Simulation summary

Task: estimate the DFT-r2SCAN result for orthorhombic TaNb2C3 (Immm) (-2% (001) biaxial strain).
Answer: calculated energy gap 0.00 eV

Q: What does PET-OMAD-S (machine-learned potential) give for hexagonal ScTi6Mo (P-6m2)?
A: The bulk elastic modulus is 121 GPa.

Q: What does GFN1-xTB (tight binding) give for trigonal Ga3PAs2 (P3m1)?
A: The stiffness matrix element C44 is 28.12 GPa, the Poisson's ratio (Voigt–Reuss–Hill average) is 0.284, the theoretical Vickers hardness (Hv, empirical model) is 4.609 GPa, the longitudinal sound velocity vl (polycrystalline) is 4.694 km s⁻¹, the vt (polycrystal) is 2.577 km s⁻¹ and the Debye temperature from elastic constants is 298.7 K.

Task: estimate the DFT (LDA) result for cubic NaH (Fm-3m).
Answer: hole effective mass (harmonic mean over directions) 1.366 m₀

Q: What does rSCAN give for hexagonal Cs2Zn3N2Se (P6/mmm)?
A: The calculated energy gap is 0.55 eV.

Q: What does DFT-PBEsol give for cubic ordered Sn0.375Si0.625 (P-43m) (uniaxial strain ∥ [111]: -2.4%)?
A: The lattice parameter along the a axis is 5.822 Å, the volumetric mass density is 4.180 g/cm³, the average nearest-neighbor distance ⟨dNN⟩ is 2.447 Å, the shortest Si–neighbor distance in the first coordination shell is 2.368 Å, the longest center-to-vertex distance in the Si coordination polyhedron is 2.576 Å and the average strain perpendicular to the loading direction is 0.507 %.

Q: What does DFT-PBEsol give for trigonal InGaAlP3 (P3m1)?
A: The hole effective mass (harmonic mean over directions) is 0.248 m₀, the G_Hill is 41.73 GPa, the isotropic Young's modulus in the Voigt–Reuss–Hill (VRH) scheme is 106.2 GPa, the stiffness matrix element C11 is 140.4 GPa and the stiffness matrix element C12 is 49.17 GPa.

Q: What does DFT-PBE give for monoclinic ordered W0.5Mo0.5O2 (P21/c)?
A: The volumetric mass density is 8.465 g/cm³, the average nearest-neighbor distance ⟨dNN⟩ is 1.981 Å, the lattice parameter along the a axis is 5.456 Å, the unit-cell parameter b is 4.973 Å, the c is 5.671 Å and the conventional unit cell angle β is 118.8 degrees.